Q: What does DFT-LDA give for Al (aluminum) (space group R-3m) (pressure: 5 GPa) (remark: doubtful: it includes the strain energy of another functional's geometry)?
A: The enthalpy relative to the bcc phase is -87.67 meV per atom.

Q: What does r2SCAN meta-GGA give for In₂Ba₂P₂O (space group I4/mmm)?
A: The mean atomic volume is 25.3 Å3/atom.

Q: What does DFT (PBEsol) give for K₂TeCl₄Br₂ (space group I4/mmm)?
A: The mean atomic volume is 30.2 Å3/atom.

Task: estimate the r2SCAN meta-GGA result for Ca2PtRhSi2 (space group P21/m).
Answer: shortest Pt nearest-neighbour distance 2.473 Å and first-shell Pt bond distance (max.) 3.161 Å